DFT results

r2SCAN gives LaCu2Zn [R-3m] an average QTAIM atomic volume of La of 24.3 Å^3, an average QTAIM atomic volume of Cu of 17.7 Å^3 and an average QTAIM atomic volume of Zn of 17.4 Å^3.

r2SCAN gives Hf6GeAs3P2 [C2/m, #12] an average QTAIM atomic volume of Hf of 13.9 Å^3, an average QTAIM atomic volume of Ge of 24.2 Å^3, an average QTAIM atomic volume of As of 25.4 Å^3 and an average QTAIM atomic volume of P of 22.7 Å^3.